CSi7 (P-43m) was studied in r²SCAN, where its density of states within about 0.2 eV of the Fermi level equals 0.035 states/eV per atom, its shear modulus (Hill average) equals 82.81 GPa, its Young's modulus (Hill average) equals 199.8 GPa, its elastic constant C11 equals 198.4 GPa, its elastic constant C12 equals 70.95 GPa and its elastic constant C44 equals 98.65 GPa.

PtNiCuAl3 (P3m1) (on the lattice of CoNiCuAl3) was studied in TPSS, where its density of states within about 0.2 eV of the Fermi level equals 0.225 states/eV per atom.